Crystal & Symmetry & System & Functional & Result \\
\hline
TaZrSTe$_{3}$ & P3m1 & +3% equibiaxial strain in (0001), other strain components zero & rVV10 & electronic DOS in a window of about ±0.2 eV centered on the Fermi energy 0.717 states/eV per atom; strain energy 15.07 meV per atom; average in-plane stress (tensile positive) 2.833 GPa \\
PbMg$_{3}$SrN$_{4}$ & P1 & P1 configuration, 46% heteroatomic pairs & SCAN & effective mass of electrons 0.17 m0 \\